freestanding Hf0.5Zr0.5O2 membrane with (111) faces and 5 cation layers, derived from the monoclinic P21/c polymorph, ordering: alternating Hf/Zr planes, surface substitution: O → 2 F, substitutions per face per cell: 4, cell area: 49 Å² by r2SCAN+rVV10 (remark: not checked against measurements) => surface stress component parallel to the 7.29 Å lattice vector (positive = tensile) -0.20 N/m, in-plane surface stress normal to the 7.29 Å lattice vector (positive = tensile) 1.61 N/m, surface shear stress magnitude along the 7.29 Å cell vector 0.88 N/m